Computed values

monoclinic ZrO2 (P21/c), C on O's site next to Y on Zr's site, charge +2, spin 1/2, on the O site with 3 Zr at a mean 2.09 Å, about C1 symmetry, nucleus: Zr with 6 O at 2.04 to 2.32 Å and 1 C at 2.54 Å, 2.54 Å from the atom with the most spin by r²SCAN on HSE06 geometries (remark: the isotropic part is numerically unsure by about 3 MHz; the isotropic part lacks core polarization; in a test radical the isotropic part was over 25% off the all-electron value) -> isotropic hyperfine parameter a for zirconium-91 -36.0 MHz